According to r²SCAN, SmAuAs2 (space group Cmce) has an Im ε_inter at ħω = 0.5 eV of 13, an Im ε_inter at ħω = 0.75 eV of 11, an Im ε_inter at ħω = 1 eV of 13, an Im ε_inter at ħω = 1.25 eV of 18, an Im ε_inter at ħω = 1.5 eV of 22 and an Im ε_inter at ħω = 2 eV of 20.

At the r²SCAN level, Ca2LaInO (space group P4/mmm) shows an Im ε_inter at ħω = 0.5 eV of 22, an Im ε_inter at ħω = 0.75 eV of 17, an Im ε_inter at ħω = 1 eV of 15, an Im ε_inter at ħω = 1.25 eV of 14, an Im ε_inter at ħω = 1.5 eV of 17 and an Im ε_inter at ħω = 2 eV of 15.

According to r²SCAN, La2Ir4As3P (space group P-4m2) has an Im ε_inter at ħω = 3 eV of 14 and an Im ε_inter at ħω = 5 eV of 11.

At the r²SCAN level, Sr3In2Sn2 (space group C2/m) shows an Im ε_inter at ħω = 3 eV of 13 and an Im ε_inter at ħω = 5 eV of 5.3.

According to r²SCAN, LaPd8Au4 (space group I4/mmm) has an Im ε_inter at ħω = 0.5 eV of 65, an Im ε_inter at ħω = 0.75 eV of 41, an Im ε_inter at ħω = 1 eV of 34, an Im ε_inter at ħω = 1.25 eV of 28, an Im ε_inter at ħω = 1.5 eV of 25 and an Im ε_inter at ħω = 2 eV of 20.

According to r²SCAN, MgMnRuGa (space group F-43m) has an Im ε_inter at ħω = 0.5 eV of 18, an Im ε_inter at ħω = 0.75 eV of 20, an Im ε_inter at ħω = 1 eV of 32, an Im ε_inter at ħω = 1.25 eV of 29, an Im ε_inter at ħω = 1.5 eV of 24 and an Im ε_inter at ħω = 2 eV of 22.

According to r²SCAN, ScZr3Ni2 (space group Pmc21) has an Im ε_inter at ħω = 0.5 eV of 82, an Im ε_inter at ħω = 0.75 eV of 56, an Im ε_inter at ħω = 1 eV of 38, an Im ε_inter at ħω = 1.25 eV of 33, an Im ε_inter at ħω = 1.5 eV of 26 and an Im ε_inter at ħω = 2 eV of 21.

According to r²SCAN, CaNi6As4 (space group P-6m2) has an Im ε_inter at ħω = 0.5 eV of 93, an Im ε_inter at ħω = 0.75 eV of 44, an Im ε_inter at ħω = 1 eV of 32, an Im ε_inter at ħω = 1.25 eV of 21, an Im ε_inter at ħω = 1.5 eV of 17 and an Im ε_inter at ħω = 2 eV of 13.

According to r²SCAN, Cu5InSi (space group P4/mmm) has an Im ε_inter at ħω = 3 eV of 10 and an Im ε_inter at ħω = 5 eV of 6.1.

According to r²SCAN, Y2Ir3Si5 (space group Ibam) has an Im ε_inter at ħω = 0.5 eV of 72, an Im ε_inter at ħω = 0.75 eV of 38, an Im ε_inter at ħω = 1 eV of 25, an Im ε_inter at ħω = 1.25 eV of 18, an Im ε_inter at ħω = 1.5 eV of 19 and an Im ε_inter at ħω = 2 eV of 12.

According to r²SCAN, NbRh (space group Pmma) has an Im ε_inter at ħω = 0.5 eV of 136, an Im ε_inter at ħω = 0.75 eV of 76, an Im ε_inter at ħω = 1 eV of 44, an Im ε_inter at ħω = 1.25 eV of 32, an Im ε_inter at ħω = 1.5 eV of 30 and an Im ε_inter at ħω = 2 eV of 29.

At the r²SCAN level, Sc2GeSb (space group Cmcm) shows an Im ε_inter at ħω = 0.5 eV of 33, an Im ε_inter at ħω = 0.75 eV of 27, an Im ε_inter at ħω = 1 eV of 22, an Im ε_inter at ħω = 1.25 eV of 18, an Im ε_inter at ħω = 1.5 eV of 15 and an Im ε_inter at ħω = 2 eV of 16.